anatase titanium dioxide in I41/amd, no. 141, vanadium-for-Ti substitution, charge 0, spin 1/2, about Cs symmetry, nucleus: Ti with 6 O at 1.90 to 1.99 Å, 3.77 Å from the atom with the most spin, mean of 2 alike / PBEsol on HSE06 geometries (remark: not checked against measurements) / nuclear quadrupole coupling constant C_Q of ⁴⁷Ti 7.41 MHz